r²SCAN gives bulk self-diffusion of aluminum (remark: this method missed its lab check) a migration barrier of the Al vacancy of 0.78 eV and a migration barrier of the Al self-interstitial of 0.14 eV. PBEsol gives Al self-diffusion along the coincidence interface of Al(111) with N-terminated TiN(111) (matched at 13:12 surface cells, rotated by 16.1°, TiN strained by -1.7% and -1.7%) (remark: the same calculation in r2SCAN missed its lab check; an idealized interface; may depend on the cell's width; the interface's composition is only metastable; the clean interface may be only metastable) a migration barrier of the Al vacancy (along [-101]) of 1.36 eV and a migration barrier of the Al vacancy (along [1-21]) of 1.36 eV.